Computed values

YNbSe4 (No. 10), atomically thin sheet, 2 layers
functional: PBE+D3(BJ)
workfunction: 5.70 eV

CoAsP(1 0 0) surface (No. 4), 5.2 Å film
functional: PBE
workfunction: 4.69 eV